First-principles data

With mBEEF, we obtain for NiCuZnAl in F4̄3m (at the lattice parameters of PdCuZnAl) a calculated band gap of 0.00 eV.
Calculations on HfTiVN₃ in P3m1 (biaxially strained by +1.6% in the (0001) plane) with PET-OMat-S (machine-learned potential) (remark: without LO-TO splitting) yield an ω_max(Γ) of 554 cm⁻¹.
With SevenNet-l3i5 (machine-learned potential), we obtain for Cu₂CdSiS₂Se₂ in Fmm2 (P = 2 GPa) (remark: without LO-TO splitting) an ω_max(Γ) of 457 cm⁻¹.
Calculations on Sr2Al3GaS4Se4 in Pm with DFT (r2SCAN) yield an E_f of -1.52 eV/atom.
Calculations on Hg₃SSeTe in Imm2 with sX-LDA yield a calculated band gap of 0.00 eV.
Calculations on DyIrSi₃ in I4mm with DFT (r2SCAN) yield a mean atomic volume of 17.1 Å³/atom.
With DFT (r2SCAN), we obtain for Ta₂Ti₂CN₃ in Pm a magnetization M of 0.28 μ_B/atom.
With DFT (r2SCAN), we obtain for Ba₂HfO₄ in Pbam an electron effective mass of 0.57 m_e.
With DFT-LDA, we obtain for B₄P₂AsSb in P4̄m2 an electron effective mass of 0.30 m_e.
Calculations on Cd₃Mg₃Se₅Te in P3m1 with DFT (PBEsol) yield a mean atomic volume of 28.2 Å³/atom.
With HSE06+D3(BJ), we obtain for SnS₂ in R3̄m (uniaxial strain ε = +4.5% along [11̄00]) a lowest zone-centre optic mode frequency (negative when imaginary) of 27.72 cm⁻¹.
With WC, we obtain for CaYLiS₃ in C2/m (remark: doubtful: it includes the strain energy of another functional's geometry) an E_f of -2.10 eV/atom.
With HISS, we obtain for ordered Hg₀.₅Cd₀.₅S₀.₇₅Te₀.₂₅ in R3m a calculated E_g (direct) of 0.224 eV.
With hybrid DFT (HSE06), we obtain for ordered Mg₀.₅Hg₀.₅SnP₂ in I4̄ (uniaxial strain ε = -0.8% along [001]) a mean atomic volume of 25.1 Å³/atom.
Calculations on Ta₅V in P4/mmm with SevenNet-l3i5 (machine-learned potential) yield a lowest zone-centre optic mode frequency (negative when imaginary) of 51.60 cm⁻¹.
With PET-OMat-S (machine-learned potential), we obtain for Ni₆BiSb in Cmmm a mean atomic volume of 13.4 Å³/atom.
With hybrid DFT (HSE06), we obtain for ordered LaAl₀.₅Ga₀.₅ in Amm2 a lowest zone-centre optic mode frequency (negative when imaginary) of 73.64 cm⁻¹.
With revPBE0, we obtain for CsIrSe₂ in R3m a calculated band gap of 2.77 eV.
With DFT (r2SCAN), we obtain for Si₂Ge₃C in Imm2 a lowest zone-centre optic mode frequency (negative when imaginary) of 106.2 cm⁻¹.
Calculations on Sc₂ZrN₂ in Immm with DFT (r2SCAN) yield a lattice parameter a of 3.223 Å, a unit-cell parameter b of 4.478 Å, a unit cell dimension c of 9.831 Å, a D_calc of 4.896 g/cm³ and an average nearest-neighbour interatomic distance of 2.216 Å.
Calculations on Tl₃TaTe₄ in I4̄3m with DFT-LDA yield an E_f of -0.19 eV/atom.
Calculations on CsKNa2Te2 in P-3m1 with DFT (r2SCAN) yield a mean atomic volume of 37.8 Å³/atom.
With DFT (r2SCAN), we obtain for LaIr2SiAs in I4mm a basal-plane resistivity due to electron-phonon scattering at 300 K of 52.23 μΩ-cm, a phonon resistivity ρ_ph parallel to c at T = 300 K of 21.25 μΩ-cm, an electron-phonon interaction constant lambda of 0.431 and an electron MFP at 300 K of 6.327 nm.
With HSE06+D3(BJ), we obtain for TiSnPtS₆ in R3 (biaxially strained by -2.4% in the (0001) plane) a calculated band gap of 1.59 eV.